Calculated properties

A 2D sheet of hafnium zirconium selenide HfZrSe4 (+1% uniaxial strain along a shortest lattice vector) was studied in DFT (LDA), where its E_strained − E_unstrained equals 0.765 meV per atom and its uniaxial membrane stress (negative in compression) equals 0.702 N/m.
Within PET-OMat-S (machine-learned potential), NiCuAl intermetallic in F-43m (on the lattice of PtCuAl) (remark: without LO-TO splitting) is found to have a highest phonon wavenumber at q = 0 (without LO–TO splitting) of 211 cm⁻¹.
Within revPBE, the hafnium zirconium molybdenum oxide HfZr2MoO8 in Pmm2 is found to have a net magnetization of 0.17 μB/atom.
Within DFT-PBEsol, WMo intermetallic in Cmme (+1.6% biaxial strain in the (001) plane) (remark: without LO-TO splitting) is found to have a highest phonon wavenumber at q = 0 (without LO–TO splitting) of 257 cm⁻¹.
Within vdW-DF2, the gallium antimonide GaSb is found to have a volume of 33.8 Å³/atom.
the yttrium gallium aluminum nitride Y2GaAlN4 in P3m1 (at 3 GPa) was studied in PET-OMat-S (machine-learned potential), where its lowest optical phonon frequency at Γ (imaginary shown as negative) equals 52.08 cm⁻¹.
Within DFT-r2SCAN, the scandium indium aluminum nitride ScInAl2N4 in P4/mmm is found to have a unit-cell edge length a of 3.085 Å, a unit-cell parameter c of 8.717 Å, a density of 5.398 g/cm^3 and a mean nearest-neighbour (NN) spacing of 2.146 Å.
PtNi6Al intermetallic in P4/mmm was studied in EAM (force field), where its volume equals 11.7 Å³/atom.
K3Mn6O13 in C2/m was studied in PBE+U, where its unit-cell edge length a equals 14.98 Å, its b lattice parameter equals 3.957 Å, its unit-cell parameter c equals 9.006 Å and its β (conventional cell) equals 97.90 degrees.
A sheet of Sn3GeSSe7 (+1% biaxial strain in its plane) was studied in HSE06+D3(BJ), where its theoretical bandgap energy equals 1.23 eV.
EuSrO2 in P2/m (+1.2% uniaxial strain along [001]) was studied in HSEsol, where its max. atomic spin moment ms equals 6.758 Bohr magnetons.
YLuScAlO6 in R3 was studied in MACE-MPA-0 (machine-learned potential), where its formation energy per atom equals -3.49 eV/atom.
GeC in P63/mmc was studied in rev-vdW-DF2, where its theoretical smallest direct gap equals 0.489 eV.
Within SCAN, HfZrCN in R3m is found to have an average DOS within approximately ±0.2 eV of the Fermi level of 0.226 states/eV per atom and a ⟨vF⟩ of 9.010 10⁵ m/s.
Within DFT-PBEsol, the zirconium titanium nitride ZrTiN2 in P-3m1 is found to have an average DOS within approximately ±0.2 eV of the Fermi level of 0.423 states/eV per atom and a ⟨vF⟩ of 3.668 10⁵ m/s.
the indium aluminum arsenide In2AlAs3 in I-4m2 (-3% uniaxial strain along [110]) was studied in DFT-r2SCAN (remark: without LO-TO splitting), where its highest phonon wavenumber at q = 0 (without LO–TO splitting) equals 355 cm⁻¹.
Within DFT-r2SCAN, the molybdenum rhenium sulfide MoReS4 in P-3m1 (at 4 GPa) (remark: doubtful) is found to have an average DOS within approximately ±0.4 eV of the Fermi level of 0.406 states/eV per atom.
Within DFT (LDA), B2 ScAg in Pm-3m is found to have an average DOS within approximately ±0.2 eV of the Fermi level of 0.843 states/eV per atom and a ⟨vF⟩ of 4.432 10⁵ m/s.
Mg2PbSn2S5 in I4/mmm was studied in DFT-PBE, where its unit-cell edge length a equals 4.058 Å, its unit-cell parameter c equals 28.02 Å, its density equals 4.704 g/cm^3, its mean nearest-neighbour (NN) spacing equals 2.638 Å, its shortest Mg nearest-neighbour distance equals 2.507 Å and its maximum distance from Mg to its first-shell neighbors equals 2.870 Å.
Within DFT-PBEsol, the magnesium cadmium zinc oxide Mg2CdZnO4 in P3m1 (+2% biaxial strain in the (11-20) plane) is found to have a theoretical smallest direct gap of 0.857 eV.
AlB3As4 in Imm2 was studied in GFN1-xTB (tight binding) (remark: doubtful: it relaxed to a cell whose proportions differ from the given one's by over 8%), where its volume equals 16.7 Å³/atom.
MnSiO4 in Cmmm was studied in mBJ (remark: not the ground state), where its harmonic average of the effective mass of holes over crystal directions equals 2.087 mₑ and its max. atomic spin moment ms equals 2.556 Bohr magnetons.
Within PET-OMAD-S (machine-learned potential), Ba2SnTiO6 in Fm-3m (+2% biaxial strain in the (001) plane) is found to have a volume of 13.6 Å³/atom.
the gallium aluminum phosphide GaAlP2 in P-4m2 (+0.75% uniaxial strain along [001]) was studied in DFT-PBEsol, where its average strain perpendicular to the loading direction equals -0.240 %.